First-principles data

According to AM05, AlCo2Nb (P4/mmm) has an E_form of -0.38 eV atom⁻¹.
At the SCAN level, HfNbIr2O8 (C2/m) (remark: doubtful: it includes the strain energy of another functional's geometry) shows an E_form of -2.14 eV atom⁻¹.
At the PBE+D3(BJ) level, Nb2Ti2Se5Te3 (Pm) shows an E_form of -0.77 eV atom⁻¹.
At the PET-OMat-S (machine-learned potential) level, Cd2Au3Pd2Si3 (P2/m) shows an E_form of -0.16 eV atom⁻¹.
According to revPBE, ordered Mg0.75Zn0.25O (Cmmm) (remark: doubtful: it includes the strain energy of another functional's geometry) has an E_form of -2.30 eV atom⁻¹.
At the DFT-LDA level, TaAsCl (R3m) (remark: doubtful: it includes the strain energy of another functional's geometry) shows an E_form of -0.61 eV atom⁻¹.
At the DFT (PBEsol) level, Sn2BaP2 (I4/mmm) shows an E_form of -0.29 eV atom⁻¹.
According to DFT (PBE), ordered Zr0.5Ti0.5Si (Pmmn) has an E_form of -0.57 eV atom⁻¹.